| compound | symmetry | case | method | remark | result |
|---|---|---|---|---|---|
| alpha-quartz silica | P3221 | pair made of an aluminum atom occupying a silicon lattice site and an interstitial lithium atom, charge -1, spin 1/2, about C1 symmetry, nucleus: O with 2 Si at 1.60 to 1.63 Å, 3.34 Å from the atom with the most spin | r2SCAN on HSE06 geometries | this charge is never the stable one; in a test radical the isotropic part was over 25% off the all-electron value | isotropic ¹⁷O hyperfine coupling a -105 MHz; axial ¹⁷O hyperfine coupling b (A∥ = a + 2b) -4.88 MHz |
| amorphous Ga-Zn oxide (Ga:Zn = 1:5) | - | O atom (neighbours Zn at 1.82 Å (which has 3 O), Zn at 1.94 Å (4 O), Zn at 1.94 Å (4 O); 3.07 Å from the defect) at an O vacancy with one H 2.4 Å away (charge 0; as H on metal; the missing O was bonded to 1 Ga and 3 Zn; the metals nearest to the vacant site are Ga at 1.7 Å, Zn at 2.1 Å, Zn at 2.1 Å, Zn at 2.5 Å and Ga at 3.2 Å) | HSE06 on r2SCAN geometries | not checked against measurements; a learned potential made the glass; this form is never the stable one in HSE06 | isotropic ¹⁷O hyperfine coupling -32.5 MHz; principal ¹⁷O hyperfine value (smallest in size) -23.4 MHz; principal ¹⁷O hyperfine value (middle in size) -23.5 MHz; principal ¹⁷O hyperfine value (largest in size) -50.5 MHz |
| pristine Cu(100) | - | ordered monolayer of C6H6O (R-OH → RO* + ½ H2, R = phenyl) | optB88-vdW on rev-vdW-DF2 geometries | not checked against measurements; a small difference, which magnifies errors | reaction energy per added molecule (on going from 3.94 to 4.51 per nm², negative if favourable) -0.7 eV; reaction energy per added molecule (on going from 4.51 to 5.26 per nm², negative if favourable) -0.6 eV |
| phosphosilicate glass (PSG) with P:Si = 1:8 (Si32P4O74 model) | - | reaction P=O + H2 → P(H)-OH of one molecule with one P=O bond, at one 1.45 Å bond picked for a low transition state, with the attacked P bonded to 4 O, and the double bond's O to 1 P | r2SCAN+rVV10 | not checked against measurements; the glass is a bond-switching model | energy of the molecule beside the bond before it reacts (relative to the free gas and the empty glass) 0.15 eV |
| molybdenum interstitial in amorphous SrTiO3 | - | charge +2, Fermi level at mid-gap, mean over cells' lowest sites | DD-PBE0 on r2SCAN geometries | not checked against measurements; a learned potential made the glass; charge or spin leaves the guest in some cells | solution energy (against a free Mo atom) -4.93 eV |
| gas-phase dissociative ionization e⁻ + YH(NMe2)2 → Y(NMe2)2 + H⁺ + 2 e⁻ | - | - | PBE0-D3(BJ)//ωB97X-D3(BJ) | not checked against measurements | thermochemical threshold energy at 0 K 16.54 eV |
| monoclinic hafnium oxide | - | pair made of a scandium atom occupying a hafnium lattice site and a tungsten atom occupying a hafnium lattice site, charge 0, spin 1/2, about C1 symmetry, nucleus: Sc with 7 O at 2.05 to 2.31 Å, part of the defect, 3.26 Å from the atom with the most spin | r2SCAN on HSE06 geometries | - | net spin on the atom (in its Voronoi cell) 0.002 electrons |
| pristine Mo(110) | - | surface Mo atom (bonded to H and 10 Mo, and to C of the adsorbate; level with the adsorbate-free surface's top heavy atom) beside intact adsorbed CH2, coverage 0.89 per nm² | r2SCAN+rVV10 | - | bond length Mo-H 2.03 Å; shortest bond length Mo-Mo 2.68 Å; longest bond length Mo-Mo 3.22 Å; bond length Mo-C (to the adsorbate) 2.18 Å |
| non-crystalline In-Ga oxide of metal composition In:Ga = 2:1 | - | O atom (bonded to 3 In and 1 Ga; 3.81 Å from the defect) at interstitial H (charge -1; as a hydroxyl; nearest metals In at 2.5 Å, Ga at 2.7 Å, In at 2.8 Å, In at 2.8 Å and Ga at 2.9 Å) | r2SCAN | such values missed their lab check; a learned potential made the glass; it may ionize in a larger cell; metals trap two of the electrons, and in HSE06 such forms are almost never as stable as charge +1; includes a lasting rearrangement of the glass | quadrupole coupling C_Q of ¹⁷O 2.08 MHz; field-gradient asymmetry η 0.84 |
| potassium interstitial in amorphous Y2O3 | - | charge +1, Fermi level at mid-gap, mean over cells' lowest sites | r2SCAN | not checked against measurements; a learned potential made the glass; the glass settled further in some cells | solution energy (against bulk K) -0.28 eV; solution energy (against a free K atom) -1.12 eV |
| the reaction Ni(CH2CHCH2)(Cp)* → Ni(Cp)* + CH2CHCH2* on Si-terminated NiSi2(111) precovered with 5.2 I per nm² | - | 1.15 nm² cell | RPBE//rev-vdW-DF2 | it binds differently on the clean surface | energy of the transition state less that on the clean surface, both relative to the gas 1.29 eV |
| diamond-cubic germanium | - | pair made of a carbon substitutional and a nitrogen substitutional, at the measured lattice, charge -1, C3v symmetry | RPBE | the cell may be too small | mean distance from C to 3 Ge neighbours (for the defect's C, 64-site cell, one k-point) 1.944 Å; mean distance from N to 3 Ge neighbours (for the defect's N, 64-site cell, one k-point) 1.946 Å |